GAM predicts that orthorhombic NiIrZr2 (Amm2) (remark: doubtful: it relaxed to a cell whose proportions differ from the given one's by over 8%) has a calculated band gap of 0.0 eV.